Calculated properties

Crystal  Space group  System  measured  Method  Remark  Result
Mo3Co5  P4/mmm  -  -  BEEF-vdW  doubtful: it includes the strain energy of another functional's geometry  E_form 0.16 eV atom⁻¹
Sc4O  Cmce  -  -  optPBE-vdW  doubtful: it includes the strain energy of another functional's geometry  E_form -1.23 eV atom⁻¹
KBi2NbS6  C2/m  -  -  SevenNet-0 (machine-learned potential)  -  E_form -0.68 eV atom⁻¹
Ir6MnRu  P4/mmm  -  -  DFT-PBEsol  -  atomic volume 13.7 A^3/atom
Sn3Np  P4/mmm  +1% biaxial strain in the (100) plane  unstrained Sn3Np (Pm-3m): ordered moment = 0.28 μB (for Np)  DFT-r2SCAN  -  average DOS within approximately ±0.4 eV of the Fermi level 0.888 states/eV per atom; maximum site-projected spin moment 3.995 μ_B
NiTe2  P63/mmc  -  NiTe2 (P-3m1): formation enthalpy = -21 kcal/mol (298 K)  PET-OMat-S (machine-learned potential)  doubtful: it includes the strain energy of another functional's geometry  E_form -0.10 eV atom⁻¹
WMoB  P4/mbm  -  -  DFT-HSE06  -  average DOS within approximately ±0.4 eV of the Fermi level 0.439 states/eV per atom; Hill-averaged shear modulus G_H 174.3 GPa; modulus of elasticity (Hill average) 446.5 GPa; elastic modulus C11 565.1 GPa; elastic modulus C12 225.6 GPa; elastic modulus C13 229.0 GPa
Sn2AuPdCu2  P4/nmm  -  -  HSEsol  -  average DOS within approximately ±0.4 eV of the Fermi level 0.273 states/eV per atom
chalcopyrite GaAgTe2  -  +1% uniaxial strain along [110]  unstrained GaAgTe2 (chalcopyrite, I-42d): band gap = 1.32 eV (298 K, direct)  CAM-B3LYP  -  theoretical band-gap energy 3.43 eV
AlNdSi2  P-3m1  +1.6% biaxial strain in the (0001) plane  -  DFT-PBEsol  -  lattice parameter along the a axis 4.160 angstrom; lattice parameter c 10.86 angstrom; ρ 4.638 g/cm^3; average nearest-neighbor distance ⟨d_NN⟩ 2.603 angstrom; shortest Nd–neighbor distance in the first coordination shell 3.003 angstrom; longest Nd–neighbour distance in the first coordination sphere 3.459 angstrom
TaCoAl  P-62m  -  -  SevenNet-l3i5 (machine-learned potential)  without LO-TO splitting  highest optical phonon frequency at Γ 385 cm⁻¹
MnCaBaO4  I4mm  +1.5% uniaxial strain along [001]  -  DFT-HSE06  -  theoretical band-gap energy 2.18 eV
AgMo  R-3m  -  -  DFT (LDA)  -  E_form 0.46 eV atom⁻¹
VCsCl3  P63/mmc  +1.5% biaxial strain in the (0001) plane  -  DFT-PBEsol  doubtful: the run may have ended in a false, metastable or unconverged electronic or spin state  total magnetic moment per atom 0.45 μB per atom
Zn3MgSTe3  Amm2  +2% uniaxial strain along [100]  -  DFT-PBEsol  -  atomic volume 27.0 A^3/atom
MgBaSbH  P4/nmm  -  -  DFT-PBEsol  doubtful  static ε_r 17.0